First-principles data

Q: What does r²SCAN give for WPd12In3 (space group P4/mmm) (remark: metallic, and in good metals electrons carry most of the heat)?
A: The bulk over shear modulus is 2.62, the longitudinal sound speed is 4.68 km/s, the transverse sound speed is 2.35 km/s, the mean sound speed is 2.64 km/s, the Debye temperature is 314 K and the minimum lattice thermal conductivity is 0.83 W/(m K).

Q: What does r²SCAN give for Na2CaPaF8 (space group I-4m2)?
A: The volume is 14 Å³ per atom.

Q: What does r²SCAN+rVV10 give for C$_{12}$H$_{14}$CuN$_4$O$_4$ (space group P2$_1$)?
A: The theoretical least direct gap is 2.43 eV.

Task: estimate the r²SCAN result for FeGe$_2$LaRh (space group I$\bar{4}$m2).
Answer: energy of formation -0.7 eV per atom

Q: What does HSE give for Ag$_2$S$_6$SbV$_3$ (space group Amm2)?
A: The sizes of the largest moments within atomic spheres (V) is 1.14 μB.

Task: estimate the r²SCAN result for AsF$_2$OSbSr$_2$Ti$_2$ (space group I4mm).
Answer: largest spin moment within a sphere 0.48 μB

Task: estimate the r²SCAN+rVV10 result for Mg2Cd2O3(OH)2 (space group P-3m1).
Answer: distance to the next valence band 0.00 eV

Task: estimate the r²SCAN+rVV10 shifted to the HSE06 gap result for C$_6$H$_{10}$N$_2$O$_2$ (space group P$\bar{1}$).
Answer: refractive index at 589 nm (at 34° from c) 1.60, refractive index at 589 nm (at 39° from b) 1.63 and refractive index at 589 nm (at 5° from a) 1.74